compound, space group, system, functional, remark, substitution energy [eV]
6R-tantalum diselenide, R3m, "Bi_{Se} (site 1 of 4), 1 in 16", DFT-r2SCAN, doubtful: it includes the strain energy of another functional's geometry, 1.91
rhombohedral tetracesium lead hexabromide, -, "Bi_{Pb}, 1 in 4", DFT-r2SCAN, -, 2.52
Ag2CuSbS4, I-42m, "Te_{S}, 1 in 16", DFT-HSE06, -, 0.46
In7PAsSb5, P1, "Bi substituting for Sb (site 4 of 5), 1 in 10", DFT-r2SCAN, -, 0.38
InGa6As7, R3, "Bi_{As} (site 2 of 3), 1 in 14", TPSS, doubtful: it includes the strain energy of another functional's geometry, 1.17
NbMo3SSe7, P3m1, "Cl_{S}, 1 in 4", PET-OMAD-S (machine-learned potential), doubtful: it includes the strain energy of another functional's geometry, 0.68
Ga2Al, P4/mmm, "Cd_{Ga}, 1 in 36", MACE-MPA-0 (machine-learned potential), -, 0.25
L12 VCo3, -, "Rh_{Co}, 1 in 24", DFT-PBEsol, -, -0.04
Mg3Pt3Zn2, P6_3/mcm, "Hg_{Zn}, 1 in 8", DFT-HSE06, -, 0.87
BeHgS2, P-4m2, "Ag substituting for Hg, 1 in 8", DFT-HSE06, doubtful: it includes the strain energy of another functional's geometry, 1.03
Hf10VSnSb4, C2, "P substituting for Sb, 1 in 8", DFT-PBEsol, -, -0.76
boron nitride, F-43m, "Ga_{B}, 1 in 27", SCAN+rVV10, -, 5.02
zinc blende indium phosphide, -, "Ru_{In}, 1 in 16", DFT-PBEsol, -, 1.58
LiLa2FeO6, R-3, "Ti_{La}, 1 in 8", DFT-HSE06, not the ground state, 1.68
AuAg2Sn, I-4m2, "In_{Ag} (site 1 of 2), 1 in 16", r2SCAN+SOC, doubtful, 0.60
Cu2SiSe3, Cmc2_1, "Ga_{Si}, 1 in 6", BEEF-vdW, doubtful: it includes the strain energy of another functional's geometry, -0.61
Ca3MgPd8, R3m, "Hf substituting for Ca (next to 3 Ca, 1 Mg and 12 Pd), 1 in 12", DFT-r2SCAN, -, 0.90
NaBa3Ru2O9, P-3m1, "Sr_{Ba} (site 1 of 2), 1 in 6", DFT-HSE06, -, 0.11
stibnite antimony trisulfide, Pnma, "Hg_{Sb} (3-fold site), 1 in 16", rVV10, -, 1.61
magnesium orthosilicate, Cmc2_1, "Nb_{Mg} (4-fold site), 1 in 12", DFT-r2SCAN, -, 5.51
NaPt3O4, Pm-3n, "P substituting for O, 1 in 16", MACE-MPA-0 (machine-learned potential), -, 1.34
Mg3RuPd2Sn3, P-62m, "Ge_{Sn}, 1 in 9", PET-MAD-S 1.6 (machine-learned potential), -, 0.06
MgHfZn2, Fm-3m, "Ga_{Zn}, 1 in 16", PET-OMAD-S (machine-learned potential), -, -0.12
ZrTiCSe, P6_3mc, "Si_{C}, 1 in 8", DFT-HSE06, -, 1.95
ScHf5N6, C2/m, "S substituting for N (site 1 of 2), 1 in 18", r2SCAN+SOC, doubtful: it includes the strain energy of another functional's geometry, 2.85
HfTi4C2N3, R3m, "S_{C} (next to 6 Ti), 1 in 8", r2SCAN+SOC, doubtful: it includes the strain energy of another functional's geometry, 0.44
Mg5ZnO6, R32, "P_{O} (site 1 of 3), 1 in 24", MACE-MPA-0 (machine-learned potential), -, 7.89
rock-salt RbBr, Fm-3m, "O substituting for Br, 1 in 16", DFT-r2SCAN, -, 3.49
ordered Hf0.75Zr0.25O2, Pm, "P_{O} (site 2 of 8), 1 in 16", r2SCAN+rVV10, -, 8.48
ordered Cd0.75Zn0.25S, P-4m2, "In_{Cd} (site 2 of 2), 1 in 12", r2SCAN+D3(BJ)+SOC, -, 1.06
ordered Ga0.5Al0.5P0.25As0.75, Amm2, "Sn_{Al} (next to 2 As and 2 P), 1 in 8", DFT-r2SCAN, doubtful, 2.11
TiNiAg, I4mm, "Al_{Ni}, 1 in 9", DFT-r2SCAN, -, 0.44